First-principles data

## trigonal RhHf<sub>2</sub> in No. 164
PBEsol+DMFT results
maximum dynamically screened moment of a d shell in the paramagnetic state: 0.029 μ_B
maximum equal-time d-shell moment: 1.251 μ_B
quasiparticle mass enhancement factor m*/m<sub>b</sub>: 1.020

## tetragonal AgRuMo in No. 107
HSE06 results
heat of formation: 0.4 eV atom⁻¹

## tetragonal GaCuI<sub>4</sub> in No. 82
HSE06 results
remark: without LO-TO splitting
highest optical phonon frequency at Γ: 216 1/cm

## tetragonal InAuPd<sub>2</sub> in No. 123
AM05 results
density of electronic states g(E) within roughly 0.2 eV on either side of the Fermi level: 0.177 states/eV per atom
average Fermi velocity: 5.971 10⁵ m/s

## monoclinic GaInAs<sub>2</sub> in No. 8, -0.75% equibiaxial strain in (001)
HISS results
calculated E<sub>gap</sub>: 1.1 eV
lab value: unstrained Ga0.5In0.5As (alloy, F-43m): band gap 0.81 eV

## trigonal Al<sub>2</sub>InN<sub>3</sub> in No. 164, at 1.5 GPa
WC results
average volume per atom: 10 Å³ per atom

## triclinic AlPSSe<sub>3</sub> in No. 1
OFR2 results
average volume per atom: 25 Å³ per atom

## tetragonal InScLu in No. 129
PBEsol results
c<sub>33</sub>: 143.3 GPa
c<sub>44</sub>: 26.04 GPa
directionally averaged bare plasma frequency: 2.578 eV
ħω_p,ab: 2.794 eV
free-carrier plasma energy in the c direction: 2.080 eV
⟨ρλ⟩ (orientational average): 18.97 10⁻¹⁶ Ω m²